{"formula": "silicon", "case": "substitutional chromium (Cr_Si), charge -1, spin 3/2, about C3v symmetry, nucleus: Si with 3 Si at 2.32 to 2.36 Å and 1 Cr at 2.43 Å, 2.43 Å from the atom with the most spin, mean of 3 alike", "xc": "PBEsol on HSE06 geometries", "remark": "the isotropic part lacks core polarization", "²⁹Si a_iso [MHz]": 40.1, "axial component b of the ²⁹Si hyperfine tensor (A∥ = a + 2b) [MHz]": 2.96}